- SiC [#186], S_C at an a-type edge threading dislocation, 4H, Burgers vector b = 1/3⟨11-20⟩, dislocation line ∥ [0001], (1-100) glide plane, most stable core found, one defect every 10.1 Å along the dislocation: r2SCAN distance between S and its closest neighboring atom at the core, charge 0 2.20 Å, Löwdin charge on S at the dislocation core in charge state 0 -0.08 e, distance r from the core center, most stable site, charge state 0 1.0 Å, excess Voronoi volume, in the undecorated dislocation core, of the lowest-energy site for defect charge 0 35.0 %